Calculated properties

* LiYI4 (P2/m): HSE06+D3 calculated band gap 3.2 eV